## tetragonal SrAlBi<sub>2</sub> [P4/mmm]
PET-OMAD-S (machine-learned potential) results
G<sub>VRH</sub>: 19.57 GPa
Hill-averaged Young's modulus: 51.12 GPa
C<sub>11</sub>: 66.60 GPa
C<sub>12</sub>: 36.93 GPa
C<sub>13</sub>: 33.52 GPa
C<sub>33</sub>: 56.96 GPa

## trigonal SnZnSe<sub>2</sub> [P3m1]
rev-vdW-DF2 results
G<sub>VRH</sub>: 13.05 GPa
Hill-averaged Young's modulus: 33.78 GPa
C<sub>11</sub>: 69.23 GPa
C<sub>12</sub>: 29.09 GPa
C<sub>13</sub>: 13.05 GPa

## CaTi2O5 [P-1]
SevenNet-0 (machine-learned potential) results
G<sub>VRH</sub>: 42.24 GPa
Hill-averaged Young's modulus: 107.3 GPa
Poisson's ratio (Hill): 0.271
longitudinal sound speed in the polycrystalline material: 6.191 km/s
polycrystalline shear wave velocity: 3.472 km/s
elastic-constant Debye temperature T<sub>D</sub>: 492.0 K

## Mg4La4Al3CdIn4 [P-43m]
PET-OMat-S (machine-learned potential) results
G<sub>VRH</sub>: 16.57 GPa
Hill-averaged Young's modulus: 44.62 GPa
C<sub>11</sub>: 61.70 GPa
C<sub>12</sub>: 41.90 GPa
C<sub>44</sub>: 23.39 GPa
Poisson's ratio (Hill): 0.347

## cubic CsCdCl3 [Pm-3m]
r2SCAN meta-GGA results
G<sub>VRH</sub>: 17.38 GPa
Hill-averaged Young's modulus: 44.94 GPa
C<sub>11</sub>: 64.93 GPa
C<sub>12</sub>: 21.84 GPa
C<sub>44</sub>: 15.04 GPa

## monoclinic BaAgNiAl<sub>5</sub> [C2/m]
MACE-MPA-0 (machine-learned potential) results
G<sub>VRH</sub>: 39.66 GPa
Hill-averaged Young's modulus: 100.3 GPa
frequency of the highest optical mode at Γ in the computed cell: 407.1 cm-1
energy difference ΔE with respect to the Imm2 ordered configuration: -15.23 meV/atom
Poisson's ratio (Hill): 0.264
longitudinal sound speed in the polycrystalline material: 5.170 km/s

## monoclinic InCrGaF<sub>6</sub> [C2]
HSE06 hybrid DFT results
G<sub>VRH</sub>: 11.35 GPa
Hill-averaged Young's modulus: 30.04 GPa
largest on-site spin moment: 3.361 Bohr magnetons
Poisson's ratio (Hill): 0.324
longitudinal sound speed in the polycrystalline material: 3.404 km/s
polycrystalline shear wave velocity: 1.739 km/s

## LiAgAl2Se4 [I-42m]
BLYP results
G<sub>VRH</sub>: 19.00 GPa
Hill-averaged Young's modulus: 49.38 GPa
C<sub>11</sub>: 58.33 GPa
C<sub>12</sub>: 38.24 GPa
C<sub>13</sub>: 29.77 GPa

## monoclinic BaSrNi<sub>2</sub>Rh<sub>4</sub>In<sub>8</sub> [P2/m]
PET-OMat-S (machine-learned potential) results
G<sub>VRH</sub>: 23.97 GPa
Hill-averaged Young's modulus: 63.38 GPa
Poisson's ratio (Hill): 0.322
longitudinal sound speed in the polycrystalline material: 3.418 km/s
polycrystalline shear wave velocity: 1.752 km/s
elastic-constant Debye temperature T<sub>D</sub>: 207.8 K

## hexagonal Cs<sub>4</sub>Rb<sub>2</sub>SbP [P-6m2], in the Cs<sub>4</sub>K<sub>2</sub>SbP lattice
PET-MAD-S 1.6 (machine-learned potential) results
G<sub>VRH</sub>: 5.62 GPa
Hill-averaged Young's modulus: 14.75 GPa
C<sub>11</sub>: 22.81 GPa
C<sub>12</sub>: 13.87 GPa
C<sub>13</sub>: 6.40 GPa
C<sub>33</sub>: 20.16 GPa

## tetragonal RhNi<sub>3</sub>Al<sub>4</sub> [P4/mmm]
PET-OMat-S (machine-learned potential) results
G<sub>VRH</sub>: 61.86 GPa
Hill-averaged Young's modulus: 164.9 GPa
C<sub>11</sub>: 192.2 GPa
C<sub>12</sub>: 159.3 GPa
C<sub>13</sub>: 139.9 GPa
C<sub>33</sub>: 217.4 GPa

## monoclinic TiNb<sub>4</sub> [C2/m]
PET-OMat-S (machine-learned potential) results
G<sub>VRH</sub>: 21.67 GPa
Hill-averaged Young's modulus: 62.09 GPa
Poisson's ratio (Hill): 0.432
longitudinal sound speed in the polycrystalline material: 4.861 km/s
polycrystalline shear wave velocity: 1.677 km/s
elastic-constant Debye temperature T<sub>D</sub>: 216.3 K

## hexagonal TiPtSi [P-62m]
DFT (PBEsol) results
G<sub>VRH</sub>: 101.0 GPa
Hill-averaged Young's modulus: 260.4 GPa
relative energy E<sub>rel</sub> (reference: Pnma structure): 46.97 meV/atom
Poisson's ratio (Hill): 0.288
longitudinal sound speed in the polycrystalline material: 5.752 km/s
polycrystalline shear wave velocity: 3.136 km/s

## NiZnAs [Pmn21]
PET-OMat-S (machine-learned potential) results
G<sub>VRH</sub>: 42.51 GPa
Hill-averaged Young's modulus: 111.4 GPa
relative energy E<sub>rel</sub> (reference: F-43m structure): 66.14 meV/atom
Poisson's ratio (Hill): 0.310
longitudinal sound speed in the polycrystalline material: 4.585 km/s
polycrystalline shear wave velocity: 2.404 km/s

## tetragonal Mg<sub>2</sub>HfIn [P4/mmm]
MACE-MPA-0 (machine-learned potential) results
G<sub>VRH</sub>: 44.74 GPa
Hill-averaged Young's modulus: 110.1 GPa
C<sub>11</sub>: 109.5 GPa
C<sub>12</sub>: 62.64 GPa
C<sub>13</sub>: 44.35 GPa
C<sub>33</sub>: 96.52 GPa

## monoclinic Mo<sub>3</sub>S<sub>4</sub>Se<sub>2</sub> [Cm]
PET-MAD-S 1.6+D3(BJ) (machine-learned potential) results
G<sub>VRH</sub>: 34.16 GPa
Hill-averaged Young's modulus: 82.00 GPa
Poisson's ratio (Hill): 0.200

## double perovskite Ba<sub>2</sub>MnMoO<sub>6</sub> [Fm-3m]
PET-OMat-S (machine-learned potential) results
G<sub>VRH</sub>: 60.34 GPa
Hill-averaged Young's modulus: 154.5 GPa
C<sub>11</sub>: 178.5 GPa
C<sub>12</sub>: 86.13 GPa
C<sub>44</sub>: 72.17 GPa
Poisson's ratio (Hill): 0.280

## trigonal sodium chromium disulfide [P-3m1]
HSE06 hybrid DFT results
G<sub>VRH</sub>: 40.69 GPa
Hill-averaged Young's modulus: 100.9 GPa
C<sub>11</sub>: 141.1 GPa
C<sub>12</sub>: 40.28 GPa
C<sub>13</sub>: 27.62 GPa
C<sub>33</sub>: 114.7 GPa

## tetragonal thallium gallium telluride [I4/mcm]
r2SCAN meta-GGA results
G<sub>VRH</sub>: 14.37 GPa
Hill-averaged Young's modulus: 36.23 GPa
C<sub>11</sub>: 37.33 GPa
C<sub>12</sub>: 17.59 GPa
C<sub>13</sub>: 13.82 GPa

## tetragonal copper(I) tetrabromoaluminate [I-4]
PET-MAD-S 1.6 (machine-learned potential) results
G<sub>VRH</sub>: 7.95 GPa
Hill-averaged Young's modulus: 19.41 GPa
C<sub>11</sub>: 17.60 GPa
C<sub>12</sub>: 4.24 GPa
C<sub>13</sub>: 10.97 GPa
C<sub>33</sub>: 23.25 GPa

## tetragonal AgCuAlInTe<sub>4</sub> [I-4]
r2SCAN meta-GGA results
G<sub>VRH</sub>: 19.56 GPa
Hill-averaged Young's modulus: 51.78 GPa
C<sub>11</sub>: 65.74 GPa
C<sub>12</sub>: 42.08 GPa
C<sub>13</sub>: 40.16 GPa

## monoclinic BaCdIn [C2/m]
PET-OMat-S (machine-learned potential) results
G<sub>VRH</sub>: 12.62 GPa
Hill-averaged Young's modulus: 32.81 GPa
Poisson's ratio (Hill): 0.300
longitudinal sound speed in the polycrystalline material: 2.705 km/s
polycrystalline shear wave velocity: 1.446 km/s
elastic-constant Debye temperature T<sub>D</sub>: 149.3 K

## trigonal Co<sub>2</sub>AlPb<sub>2</sub> [P-3m1]
MACE-MPA-0 (machine-learned potential) results
G<sub>VRH</sub>: 14.01 GPa
Hill-averaged Young's modulus: 37.37 GPa
C<sub>11</sub>: 108.2 GPa
C<sub>12</sub>: 43.92 GPa
C<sub>13</sub>: 14.48 GPa
C<sub>33</sub>: 36.52 GPa

## monoclinic K<sub>2</sub>N<sub>2</sub>F [C2/m]
PET-MAD-S 1.6 (machine-learned potential) results
G<sub>VRH</sub>: 13.90 GPa
Hill-averaged Young's modulus: 35.40 GPa
Poisson's ratio (Hill): 0.274
longitudinal sound speed in the polycrystalline material: 4.423 km/s
polycrystalline shear wave velocity: 2.469 km/s
elastic-constant Debye temperature T<sub>D</sub>: 310.9 K